Calculated properties

rhombohedral LAO, lanthanum–oxygen divacancy (V_La–V_O), charge-state-specific ground-state geometry / HSEsol (remark: rough, as the host's stress is far from linear; not checked against measurements) / V_rel (q = -1, EF = VBM) -0.8 Å^3 / relaxation volume at charge -1, Fermi level at the bottom of the conduction band 1.0 Å^3 / dΔE_f/dε for (001) in-plane biaxial strain (positive in tension), q = -1, εF = 0 at the VBM 89 meV/% / strain derivative of the defect formation energy for uniaxial stress along [100] (tensile strain positive), charge state -1, EF at the VBM, minimum over defect orientations -56 meV/% / max ∂E_form/∂ε for [100] uniaxial stress, tension positive, maximum taken over orientations, charge state q = -1, εF = VBM 53 meV/%